DFT results

r²SCAN run on CsK2CoO2 in I4/mmm finished: cell volume per atom = 22.5 A^3/atom
r²SCAN run on orthorhombic HfAs2 in Pnma finished: cell volume per atom = 18.8 A^3/atom
r2SCAN+rVV10 run on orthorhombic CsClF4 in Immm finished: cell volume per atom = 17.9 A^3/atom
r2SCAN+rVV10 run on tetragonal Cd3ZnSe4 in I-42m finished: cell volume per atom = 26.8 A^3/atom
GGA-PBE run on rhombohedral Ba3Gd4O9 in R3 finished: cell volume per atom = 18.0 A^3/atom
r²SCAN run on ScAsO4 in I41/a finished: cell volume per atom = 10.3 A^3/atom
r²SCAN run on trigonal NaThAu2Ge2 in P-3m1 finished: cell volume per atom = 21.8 A^3/atom
GGA-PBE run on cubic Ti6BiSb in Pm-3 finished: cell volume per atom = 18.2 A^3/atom
optB86b-vdW run on orthorhombic RbSbSe in Pnma finished: cell volume per atom = 36.2 A^3/atom
r²SCAN run on tetragonal HgZn3Te4 in P-4m2 finished: cell volume per atom = 30.2 A^3/atom
r²SCAN run on Ti6MoIr in Pmmn finished: cell volume per atom = 16.2 A^3/atom
r²SCAN run on hexagonal NaCuP in P63/mmc, no spin finished: cell volume per atom = 18.6 A^3/atom